{"formula": "fcc Cu(001) / Al-terminated CsCl-type NiAl(001) junction", "case": "sequence from the lowest layer up, 5:4 near-coincidence of surface cells, strains within 0.7%, 27° rotation between one crystal's close-packed rows and the next's", "xc": "RPBE", "remark": "the same calculation in r2SCAN missed its lab check; an idealized interface", "Wad of the Cu/NiAl interface with Cu below [J/m2]": 2.29}
{"formula": "C", "sg": "Fd-3m", "case": "Cu on C's site, in its lowest form at each charge", "xc": "HSE06", "(0/-1) charge transition level above the VBM at -1.5% hydrostatic volume change [eV]": 2.732, "(0/-1) charge transition level above the VBM at +1.5% hydrostatic volume change [eV]": 2.705, "(0/-1) transition level above the valence band maximum under -2% biaxial (001) in-plane strain, for the lowest-energy orientation [eV]": 2.404, "(0/-1) transition level above the valence band maximum under +2% biaxial (001) in-plane strain, for the lowest-energy orientation [eV]": 2.326, "ε(0/-1) − E_VBM for the lowest-energy orientation under [110] uniaxial stress at -1% strain [eV]": 2.625, "ε(0/-1) − E_VBM for the lowest-energy orientation under [110] uniaxial stress at +1% strain [eV]": 2.545}